Simulation summary

Task: estimate the DFT (r2SCAN) result for a (100) slab of ferric titanate (space group Cmc2<sub>1</sub>).
Answer: surface energy per unit area 0.98 J m-2

Experiment gives AlF3 (R-3c) a density of 3.07 g/cm³ (288 to 298 K) and a cohesive energy of 5.35 eV per atom (heats of formation).
Q: What does DFT (r2SCAN) give for rhombohedral aluminium fluoride?
A: The mass density is 3.24 g/cm3, the energy above the lowest-energy combination of other phases is -3833 meV/atom and the cohesive energy of the solid is 5.43 eV atom⁻¹.

Q: What does hybrid DFT (HSE06) give for CaHgO2 (space group R-3m)?
A: The lattice thermal conductivity (LTC) along the highest-LTC direction, HSE06-BTE, 300 K is 18.42 W m⁻¹ K⁻¹.

Q: What does HSE06, on the structure from r2SCAN give for HfO<sub>3</sub>Zn (space group R3c)?
A: The electronic contribution to the relative permittivity at the HSE06 level is 4.10.

Q: What does DFT (r2SCAN) give for a (201) slab of La<sub>4</sub>S<sub>3</sub> (space group Cmmm)?
A: The surface energy per unit area is 0.65 J m-2.

Measurements on CdS (P63mc) find a bulk modulus of 62 GPa.
Q: What does DFT (r2SCAN) give for zinc-blende CdS (space group F-43m)?
A: The bulk modulus B is 60 GPa.

Task: estimate the r2SCAN, with independent particles result for CHf<sub>3</sub>N<sub>2</sub> (space group Immm).
Answer: film k at 365 nm 0.69 and film refractive index at 365 nm 1.98

Q: What does DFT (r2SCAN) give for Sr2Ru3O8 (space group C2/m)?
A: The total magnetic moment per atom is 0.00 Bohr magnetons per atom.

Task: estimate the DFT (r2SCAN) result for C<sub>2</sub>Nb<sub>2</sub>Ti (space group C2/c).
Answer: bulk modulus B 211 GPa

Q: What does DFT (r2SCAN) give for As<sub>4</sub>Be<sub>2</sub>PbSi (space group I-4)?
A: The r2SCAN BTE mean free path Λ<sub>50</sub> at 50% thermal conductivity accumulation at 300 K is 339.3 nm and the four-phonon contribution to the total scattering rate of heat-carrying phonons at 300 K (BTE, r2SCAN) is 7.0 %.

Q: What does DFT (r2SCAN) give for Pb(C3H2O2N3)Br·H2O (space group Pna21)?
A: The calculated Kane energy parameter of the lowest vertical band-to-band transition is 0.05 eV.

Task: estimate the r2SCAN's bands fitted to HSE06's (with spin-orbit coupling) result for wurtzite magnesium telluride.
Answer: input bandgap (HSE06+SOC) 3.08 eV

Task: estimate the r2SCAN+U result for Bi2CdMnO6 (space group C2/c).
Answer: formation enthalpy -1.52 eV atom⁻¹

Q: What does r2SCANh give for Mg3ZnSe4 (space group P-43m)?
A: The calculated E<sub>g</sub> is 3.37 eV.

Q: What does DFT (r2SCAN) give for AcPt<sub>3</sub> (space group Pm-3m)?
A: The bulk modulus B is 140 GPa.

Q: What does DFT (r2SCAN) give for CuIn5Se4S4 (space group C2) (temperature: 300)?
A: The largest principal value of the r2SCAN BTE lattice thermal conductivity tensor at 300 K is 4.66 W m⁻¹ K⁻¹, the κ<sub>L</sub> (avg., isotopically pure, 300 K, r2SCAN-BTE) is 4.04 W m⁻¹ K⁻¹, the four-phonon contribution to the total scattering rate of heat-carrying phonons at 300 K (BTE, r2SCAN) is 17.4 %, the r2SCAN BTE mean free path Λ<sub>50</sub> at 50% thermal conductivity accumulation at 300 K is 69.4 nm, the lattice thermal conductivity κ<sub>a</sub> at 300 K from r2SCAN BTE calculations is 3.66 W m⁻¹ K⁻¹ and the b-axis κ<sub>l</sub> at T = 300 K obtained by solving the BTE with the r²SCAN functional is 4.66 W m⁻¹ K⁻¹.